Calculated properties

transition state of the gas-phase protolysis SiH(N(CH3)2)3 + CH3OH → SiH(N(CH3)2)2(OCH3) + HN(CH3)2, singlet path
functional: ωB97X-D3(BJ)
H-N distance (forming bond): 1.24 Å
H-N Mayer bond order (forming bond): 0.49